Simulation summary

formula & space group & theory & remark & magnetic moment [Bohr magnetons per atom] \\
\hline
Rb5O2 & C2/m, monoclinic & r2SCAN+rVV10 & - & 0.0 \\
Zr3Pd12Cd & P4/mmm, tetragonal & r²SCAN & - & 0.0 \\
Sr2CuFeO6 & P4/mmm, tetragonal & r²SCAN & - & 0.0 \\
CuPS & Pnma, orthorhombic & r2SCAN+rVV10 & - & 0.0 \\
AcI3 & P63/mmc, hexagonal & r2SCAN+rVV10 & - & 0.0 \\
Zr2MoIn & P4/mmm, tetragonal & r²SCAN & - & 0.0 \\
CsBr2F & P4/mmm, tetragonal & HSE06+D3 & - & 0.0 \\
Ti7VO8(SO4)8 & P1, triclinic & r²SCAN & the magnetic order is undecided & 0.0 \\